Calculated properties

SrCaCo(PO4)2 (space group P-1), at 600 K
functional: r2SCAN+U
κ$_{L}$: 1.3 W m⁻¹ K⁻¹
isotopically pure κ$_{ph}$: 1.3 W m⁻¹ K⁻¹
phonon thermal conductivity for a grain size of 100 nm: 1.2 W m⁻¹ K⁻¹
lattice heat diffusivity: 0.45 mm²/s
constant-volume heat capacity: 2.89 MJ/(m³ K)
heat-capacity-weighted phonon–phonon linewidth in per cent of frequency: 6.3

Sn4SeS5 (space group C2/m), at 300 K
functional: r2SCAN+rVV10
Λ$_{median}$ of heat-carrying phonons: 11 nm
v$_{median}$ of heat-carrying phonons: 1.8 km/s
thermal-conductivity-weighted median phonon lifetime: 6.1 ps

ScSi4B18C (space group C2/m), electrons
functional: r2SCAN+SOC
remark: The undoped crystal's own electrons and holes change the coefficient by 10 μV/K or more up to 10¹⁸ per cm³ at 900 K, and the second set's often at heavier doping and lower temperature too. Those values hang on the gap, and on giving electrons and holes the same relaxation time. r2SCAN usually makes a gap too narrow
thermopower at 900 K for a doping level of 1e+18 cm⁻³: -562 μV K⁻¹
thermopower at 900 K for a doping level of 1e+19 cm⁻³: -488 μV K⁻¹
thermopower at 900 K for a doping level of 1e+20 cm⁻³: -300 μV K⁻¹
thermopower at 900 K for a doping level of 1e+21 cm⁻³: -141 μV K⁻¹

SrAuScTe$_{3}$ (space group P2$_{1}$/m, No. 11), conduction-band electrons
functional: HSE06+SOC
thermopower at 900 K for a doping level of 1e+18 cm⁻³: -167 μV K⁻¹
thermopower at 900 K for a doping level of 1e+19 cm⁻³: -343 μV K⁻¹
thermopower at 900 K for a doping level of 1e+20 cm⁻³: -175 μV K⁻¹